One impact of a neutral 25 eV Cl atom on initially clean buckled-dimer Si(100)-p(2×2) with 13.5 F atoms added per nm² (0° incidence (along the normal), aimed 0.1 Å from the top Si atom, passing an F 0.8 Å above the top at 1.30 Å and another F 0.6 Å above the top at 1.50 Å, slab temperature 0 K) was studied in r2SCAN molecular dynamics (remark: one trajectory, not a mean), where its kinetic energy of the atoms that stay (at the run's end, after 334 fs) equals 8.96 eV, its gain in potential energy (at the run's end, after 334 fs) equals 10.06 eV and its energy carried off by the damping that stands for the surrounding solid (at the run's end, after 334 fs) equals 6.32 eV.